quartz (silica) (P3$_2$21, trigonal), Zr-Cu pair (Zr$_{Si}$–Cu$_{i}$), charge +2, spin 1/2, about C1 symmetry, nucleus: Cu with 4 O at 1.88 to 2.28 Å, part of the defect and with the most spin / HSE06 (remark: not checked against measurements; the sign means little, as η is near 1) / quadrupole coupling eQVzz/h of ⁶³Cu 75.8 MHz / field-gradient asymmetry η 0.99
3C-silicon carbide, substitutional Cu on the Si site (CuSi), 3C polytype, charge -2, spin 1/2, about C1 symmetry, nucleus: Cu with 4 C at 2.01 to 2.04 Å, part of the defect and with the most spin / r²SCAN on HSE06 geometries (remark: not checked against measurements) / quadrupole coupling eQVzz/h of ⁶³Cu 31.9 MHz
diamond cubic Si (Fd-3m), Ge on Si's site next to interstitial Cu, charge 0, spin 1/2, about C2v symmetry, nucleus: Cu with 9 Si at 2.42 to 2.76 Å and 1 Ge at 2.79 Å, part of the defect and with the most spin / HSE06 (remark: not checked against measurements; probably depends on the cell's size) / quadrupole coupling eQVzz/h of ⁶³Cu 1.05 MHz